Compound; Symmetry; System; Theory; Remark; Result
amorphous mixed oxide of indium, gallium and zinc in the atomic proportions 3:1:1; -; "O atom (neighbours Ga at 1.87 Å (which has 4 O), Ga at 1.91 Å (4 O), In at 2.22 Å (6 O), In at 2.46 Å (6 O); 2.22 Å from the defect) at an O vacancy (charge +2; the missing O was bonded to 1 In and 2 Ga; nearest metals Ga at 2.0 Å, In at 2.1 Å, Ga at 2.3 Å, Zn at 2.7 Å and In at 3.4 Å)"; r2SCAN with a full core hole; "such values missed their lab check; a learned potential made the glass"; "defect-induced shift of the same atom's O K-edge onset 0.13 eV; O K-edge XAS spectral centroid relative to that of the same atom in the absence of the defect -0.12 eV"
the gas-phase reaction Si(CH3)3(OCH3) + Si(OH)(CH3)(OSiH3)2 → Si(CH3)(OSiH3)2(OSi(CH3)3) + CH3OH; -; "second reactant: a molecular model of a silanol beside a methyl; surface modeled: a low-k organosilicate"; transition-state theory with Eckart tunneling on PBE0-D3(BJ)//ωB97X-D3(BJ); not checked against measurements; "log10 k at 100 °C (high-pressure limit, k in cm³ molecule⁻¹ s⁻¹) -30.4; log10 k at 200 °C (high-pressure limit, k in cm³ molecule⁻¹ s⁻¹) -27.7; log10 k at 300 °C (high-pressure limit, k in cm³ molecule⁻¹ s⁻¹) -25.9; log10 k at 400 °C (high-pressure limit, k in cm³ molecule⁻¹ s⁻¹) -24.6"
AlN; P63mc; wurtzite structure, in shear on (0001) along [2-1-10], other stresses relaxed; r2SCAN; -; "ΔV/V_0 at shear strain γ = 21% -0.9 %; ΔV/V_0 at shear strain γ = 24.5% -1.5 %; ΔV/V_0 at shear strain γ = 26.1% -1.8 %; ΔV/V_0 at shear strain γ = 28% -2.3 %; ΔV/V_0 at shear strain γ = 31.5% -3.3 %"
ionizing electron–Rh(CO)(N2) collision producing Rh(N2) + CO⁺ + 2e in the gas phase; -; -; r2SCAN-D4//ωB97X-D3(BJ); not checked against measurements; 0 K thermochemical limit for the reaction 16.22 eV